Computed values

rhombohedral In5NP4 [R3m, No. 160] | DFT (PBEsol) | lowest ω_opt(Γ) (< 0 if imaginary) 36.29 cm⁻¹